Computed values

Formula & Space group & Case & experiment & Method & Remark & Result \\
\hline
CdSSnTe & Pmm2 & with the lattice vectors of CdHgSTe & - & GGA-PBEsol & - & density of states within about 0.2 eV of the Fermi level 0.167 states/eV per atom; mean Fermi velocity 3.816 10⁵ m/s \\
Ga₂YZn₂ & I4/mmm & - & - & MACE-MPA-0 (machine-learned potential) & - & volume 18.5 Å³ per atom \\
Ti6Mo2CuNi3 & I4mm & - & - & r2SCAN meta-GGA & - & volume 14.3 Å³ per atom \\
Br₆Cs₂IrK & Fm3̄m & - & - & AM05 & - & formation energy -1.20 eV per atom \\
Ge & Pbam & - & - & MS-PBEl & - & calculated band gap 0.50 eV \\
rhombohedral perovskite KNbO₃ & - & under biaxial strain of +2% in the (0001) plane, other dimensions fixed & - & r2SCAN meta-GGA & - & mean distance to the nearest neighbour 2.062 Å; shortest distance from O to its first shell of neighbours 1.884 Å; longest distance from O to its first shell of neighbours 2.207 Å \\
HfSSe & P3m1 & at 2 GPa & - & PET-OMat-S+D3(BJ) (machine-learned potential) & - & volume 21.8 Å³ per atom \\
Ca3N2 & R-3c & - & Ca3N2 (α, anti-bixbyite, Ia-3): band gap = 1.55 eV & HSE06 hybrid DFT & - & calculated band gap 1.70 eV \\
Cr3Si-type Nb₃Rh & - & -2% biaxial strain parallel to (111) & - & HSE06 hybrid DFT & without LO-TO splitting & highest zone-center phonon frequency 335 cm⁻¹ \\
zinc-blende SiGe & F-43m & +2.4% biaxial strain in the (110) plane, other dimensions held & - & GGA-PBEsol & - & lowest optical phonon at the zone centre (negative if imaginary) 382.1 cm⁻¹ \\
chalcopyrite GeMgP₂ & - & +1% biaxial strain parallel to (100) & - & DFT-LDA & - & volume 21.7 Å³ per atom \\
CMo₂Sn & P6̄m2 & with the lattice vectors of Mo₂GaC & - & r2SCAN meta-GGA & - & mean distance to the nearest neighbour 2.304 Å; mean distance from the Sn site to its 12 nearest neighbours 2.847 Å \\
Co₂HfSi₂ & I4/mmm & -1.5% biaxial strain parallel to (100) & - & HSE06 hybrid DFT & - & calculated band gap 0.00 eV \\
NiO₁₆V₄Zn₅ & C2/m & - & - & LDA+U & doubtful: it includes the strain energy of another functional's geometry & energy of mixing from Zn3V2O8 and Ni3V2O8 in the Cmce structure 0.529 meV/atom \\
BaBe₂P₂ & I4/mmm & - & - & GGA-PBEsol & - & shear modulus (Hill average) 51.37 GPa; Young's modulus (Hill average) 124.5 GPa; elastic constant C11 162.7 GPa; elastic constant C12 18.36 GPa; elastic constant C13 41.66 GPa; elastic constant C33 120.8 GPa \\
Al2NP & Pmn21 & - & - & vdW-DF2 & doubtful: it includes the strain energy of another functional's geometry & formation energy -1.01 eV per atom \\
AlAsGaIn₅Sb₆ & Cm & - & - & r2SCAN meta-GGA & - & volume 32.3 Å³ per atom \\
GaScSe₆Zn₃ & R3m & - & - & DFT-LDA & - & calculated band gap 0.00 eV \\
CsGaSe₄Zn₂ & I222 & - & - & HSE06 hybrid DFT & - & volume 32.2 Å³ per atom \\
CaCuPN & P4/nmm & - & - & GGA-PBEsol & - & formation energy -0.81 eV per atom \\
ordered InP₀.₂₅As₀.₅Sb₀.₂₅ & R3m & - & - & r2SCAN meta-GGA & - & lowest optical phonon at the zone centre (negative if imaginary) 31.63 cm⁻¹ \\
Na2ScInBr6 & R3 & - & - & r2SCAN meta-GGA & - & calculated band gap 2.54 eV \\
Pb2Hg4Se3S3 & P1 & - & - & BEEF-vdW & doubtful: it relaxed to a cell whose proportions differ from the given one's by over 8% & volume 32.6 Å³ per atom \\
ordered Cs₀.₅Rb₀.₅NaTiO₃ & Amm2 & uniaxial strain ∥ [100]: +1.2% & - & GGA-PBEsol & without LO-TO splitting & highest zone-center phonon frequency 801 cm⁻¹ \\